Ga2O3 (R-3c), corundum-type, under pure shear stress along [2-1-10] on (0001) | r2SCAN | shear modulus (at small strain): 86 GPa
SiO2 (P41212), α-cristobalite structure, in shear on (010) along [100], other stresses relaxed | r2SCAN | shear modulus (at small strain): 27.9 GPa
RuSi (Pm-3m), sheared along [-1-11] on (123), cell otherwise free to relax | r2SCAN | shear modulus (at small strain): 128 GPa
Ni3Al (Pm-3m), L12 structure, in shear on (111) along [-1-12], other stresses relaxed | PBEsol | shear modulus (at small strain): 67 GPa